With DD-r2SCANH, we obtain for C$_{38}$H$_{22}$ (space group P2$_{1}$/c, no. 14) (under 1 GPa) a calculated band-gap energy of 2.22 eV.

Calculations on BaMgSeSO$_{8}$ (space group R3, no. 146) (under 10 GPa) with MS0 yield a calculated band-gap energy of 5.45 eV.

Calculations on RhRu$_{7}$ (space group Fm$\bar{3}$m, no. 225) with hybrid DFT (HSE06) yield a calculated band-gap energy of 0.00 eV.

With vdW-DF3-opt1, we obtain for W$_{2}$MoSe$_{6}$ (space group P$\bar{6}$m2, no. 187) (under biaxial strain of -0.75% in the (0001) plane) a calculated band-gap energy of 1.07 eV.

Calculations on Pd$_{2}$Co$_{3}$Pt$_{2}$Ni (space group I$\bar{4}$m2, no. 119) (under biaxial strain of +1.5% in the (100) plane) with hybrid DFT (HSE06) yield a calculated band-gap energy of 0.00 eV.

Calculations on In$_{2}$GaBAs$_{4}$ (space group I$\bar{4}$2m, no. 121) with hybrid DFT (HSE06) yield a calculated band-gap energy of 0.66 eV.

With HSE06+D3(BJ), we obtain for Hf2TiS4Se2 (space group P-3m1) (remark: doubtful) a calculated band-gap energy of 0.42 eV.

Calculations on RhSn (space group Pnma) (+2.4% biaxial strain in the (100) plane) with DFT (PBEsol) yield a calculated band-gap energy of 0.00 eV.

With DFT (PBEsol), we obtain for InGa3Al3As7 (space group R3m) (-0.75% biaxial strain in the (0001) plane) a calculated band-gap energy of 0.38 eV.

Calculations on ordered Ag$_{2}$CdSi$_{0.5}$Ge$_{0.5}$S$_{4}$ (space group Pm, no. 6) (under biaxial strain of -2% in the (001) plane) with hybrid DFT (HSE06) yield a calculated band-gap energy of 2.09 eV.

Calculations on CH$_{7}$P$_{7}$S$_{4}$ (space group Pc, no. 7) with DFT-LDA yield a calculated band-gap energy of 0.99 eV.

With M08-SO, we obtain for Ga$_{2}$Al$_{4}$AsP$_{5}$ (space group P3m1, no. 156) a calculated band-gap energy of 3.95 eV.

Calculations on L12 PtNi$_{3}$ (space group Pm$\bar{3}$m, no. 221) (spin polarization neglected) with HSEsol yield a calculated band-gap energy of 0.00 eV.

Calculations on ordered LaCuAs$_{0.75}$P$_{0.25}$ (space group Imm2, no. 44) (under 3 GPa) with AM05 yield a calculated band-gap energy of 0.00 eV.

With LAK, we obtain for ordered Hf$_{0.2}$Zr$_{0.8}$N (space group I4/mmm, no. 139) a calculated band-gap energy of 0.00 eV.

Calculations on Pt$_{2}$Si$_{3}$ (space group P6$_{3}$/mmc, no. 194) (under biaxial strain of +3% in the (10$\bar{1}$0) plane) with HSE12s yield a calculated band-gap energy of 0.00 eV.

With r2SCAN+SOC, we obtain for W$_{2}$NiPt (space group Pmm2, no. 25) (under 2 GPa) a calculated band-gap energy of 0.00 eV.

With PBEsol+DMFT, we obtain for MnVSe$_{3}$ (space group P2$_{1}$/m, no. 11) a calculated band-gap energy of 0.00 eV.

As measured, unstrained ScCuO2 (phase not stated) has an optical gap of 3.3 eV. With M06-2X, we obtain for 2H-ScCuO$_{2}$ (+0.75% [0001] uniaxial strain) (remark: doubtful: the step to a band edge, which was taken from another method's bands, may not hold here) a calculated band-gap energy of 7.01 eV.

With DFT (PBEsol), we obtain for Ta$_{2}$Co$_{3}$NiSi$_{6}$ (space group R3m, no. 160) (under 3 GPa) a calculated band-gap energy of 0.00 eV.

Calculations on ordered MgTiIrIn$_{0.5}$Al$_{0.5}$ (space group P$\bar{4}$m2, no. 115) (under biaxial strain of -0.5% in the (001) plane) with hybrid DFT (HSE06) yield a calculated band-gap energy of 1.21 eV.

With DFT (r2SCAN), we obtain for MgMn2O3 (space group C2/m) a calculated band-gap energy of 0.67 eV.

With hybrid DFT (HSE06), we obtain for Li$_{4}$BaAs$_{2}$ (space group R$\bar{3}$m, no. 166) a calculated band-gap energy of 1.25 eV.

Calculations on In$_{2}$PbMo$_{2}$O$_{8}$ (space group R$\bar{3}$m, no. 166) with HSE03 yield a calculated band-gap energy of 2.71 eV.